First-principles data

[DD-r2SCANH with spin-orbit coupling] RbAu3Se2 in P-3m1: computed VBM–CBM gap = 2.1 eV